| Formula | Symmetry | System | Theory | Remark | Result |
|---|---|---|---|---|---|
| YNbO4 (yttrium niobate) | C2/m | - | r²SCAN | - | wavenumber of the lowest-lying optical phonon at the Brillouin zone centre (negative if imaginary) -47.99 cm⁻¹; orientationally averaged electronic relative permittivity εr,∞ 3.978; orientationally averaged refractive index in the long-wavelength limit 1.994 |
| LaTa2Ge2 | I4/mmm | - | HSE06 | - | computed Eg 0.00 eV |
| Fe2 S3 Y1 | P-3m1 | - | r²SCAN | not the ground state | elastic stiffness constant C44 -8.87 GPa; maximum local spin moment 3.276 Bohr magnetons |
| Al3 Ga1 O8 Ti1 | Cm | - | HSE06 | - | cell volume per atom 10.4 Å3/atom |
| Cr1 Ga1 Ir2 O8 | Immm | - | r²SCAN | - | average nearest-neighbor distance around Cr (CN = 6) 1.943 Å |
| Mn2 O1 Se1 | I-42d | - | r²SCAN | not the ground state | cell volume per atom 18.6 Å3/atom |
| Ba3 O9 Sr1 Ta2 | P-3m1 | - | MN15 | - | computed Eg 6.64 eV |
| ScYIr4 | F-43m | - | PET-MAD-S 1.6 (machine-learned potential) | - | polycrystalline longitudinal sound velocity 4.418 km/s; transverse elastic wave velocity in the polycrystal 2.276 km/s; elastic-constant Debye temperature TD 293.4 K |
| Bi1 Mg3 N1 | Pm-3m | under an applied pressure of 5 GPa | GGA-PBEsol | without LO-TO splitting | maximum zone-center phonon frequency (no LO-TO splitting) 472 cm⁻¹ |
| Al1 N1 Si1 Zr1 | P63mc | - | r²SCAN | - | average DOS within approximately ±0.2 eV of the Fermi level 0.548 states/eV per atom |
| Br1 I5 Mn1 Rb2 | I4mm | - | r²SCAN+rVV10 | - | net magnetization 0.35 Bohr magnetons per atom |
| Ag2 Al2 La1 | I4/mmm | - | PET-MAD-S 1.6 (machine-learned potential) | doubtful: it relaxed to a cell whose proportions differ from the given one's by over 8% | cell volume per atom 21.2 Å3/atom |
| MoW3O12 | Pm | -0.8% biaxial strain in the (001) plane | HSE06 | - | out-of-plane strain normal to (001) 0.850 % |
| As1 N2 P1 V4 | P-6m2 | - | TM | - | cell volume per atom 11.2 Å3/atom |
| La2 Pd1 Te1 | R-3m | - | HSE03 | - | average DOS within approximately ±0.2 eV of the Fermi level 0.487 states/eV per atom; Fermi velocity averaged over the Fermi surface 2.036 10⁵ m/s; Voigt–Reuss–Hill shear modulus 19.13 GPa; Young's modulus E in the Hill approximation 51.47 GPa; elastic stiffness constant C11 79.16 GPa; elastic stiffness constant C12 38.11 GPa |
| ordered Ca0.75Sr0.25O | Cmmm | - | rigid-ion Morse (force field) | - | bulk modulus 106 GPa |
| Na2TiF6 (sodium hexafluorotitanate) | P-31m | - | GGA-PBEsol | - | bulk modulus 44 GPa |
| Ca3 Ga1 N3 | P4/mmm | - | GGA-PBEsol | - | formation enthalpy -0.78 eV atom⁻¹ |
| c-boron arsenide | - | shear strain of +3.6% between the [110] and [001] directions | r²SCAN | - | average nearest-neighbour interatomic distance 2.050 Å; smallest first-neighbour distance of arsenic 2.050 Å; maximum distance from As to its first-shell neighbors 2.097 Å |
| Ag2 V1 | P6/mmm | - | GGA-PBEsol | not the ground state; doubtful | elastic-constant Debye temperature TD 315.1 K |
| Al1 Cu1 Sn1 Te4 | I-4 | - | GGA-PBEsol | - | formation enthalpy -0.21 eV atom⁻¹ |
| Ta3 Tl1 | P4/mmm | under an applied pressure of 3 GPa | r²SCAN | - | cell volume per atom 18.6 Å3/atom |
| ScMoN3 | Cmcm | - | PET-OMAD-S (machine-learned potential) | - | Voigt–Reuss–Hill shear modulus 63.32 GPa; Young's modulus E in the Hill approximation 168.3 GPa; Poisson's ratio νH in the Hill approximation 0.329; polycrystalline longitudinal sound velocity 6.995 km/s; transverse elastic wave velocity in the polycrystal 3.532 km/s; elastic-constant Debye temperature TD 515.4 K |
| Bi2 O1 Se2 | C2/m | - | HSE06+D3(BJ) | - | wavenumber of the lowest-lying optical phonon at the Brillouin zone centre (negative if imaginary) 39.52 cm⁻¹ |
| Ge1 Hf1 Ni6 | P-6m2 | - | GGA-PBEsol | - | ρ(300 K) 28.4 uOhm cm |
| Co1 Pt8 | I4/mmm | (001) in-plane biaxial strain of -0.75% | HSE03 | - | net magnetization 0.50 Bohr magnetons per atom |
| Hg1 Mg6 O7 | I4/mmm | - | HSE06 | - | computed Eg 0.00 eV |
| Pt2 S7 Sn2 Te1 | Cm | - | HSE06 | - | cell volume per atom 23.1 Å3/atom |
| HfCuNi | I4mm | - | r²SCAN+rVV10 | - | average DOS within approximately ±0.2 eV of the Fermi level 0.360 states/eV per atom; Fermi velocity averaged over the Fermi surface 5.134 10⁵ m/s; direction-averaged Drude plasma frequency 4.442 eV; ħω_p,ab 4.704 eV; unscreened plasma frequency along c 3.867 eV; ρ0λ averaged over transport directions 14.01 10⁻¹⁶ Ω m² |
| AlBNAs | Pmm2 | - | r²SCAN | - | cell volume per atom 12.1 Å3/atom |
| MnAl (manganese aluminum) | P4/mmm | under an applied pressure of 15 GPa | PBEsol+SOC | doubtful: the cells may differ in a second way, such as a distortion that only some of them made, so their differences needn't come from the stated change | average DOS within approximately ±0.2 eV of the Fermi level 1.035 states/eV per atom |
| Lu1 O3 Y1 | Pnma | (001) in-plane biaxial strain of +3% | GGA-PBEsol | - | E_strained − E_unstrained 19.82 meV per atom; mean biaxial stress (tension positive) 7.670 GPa |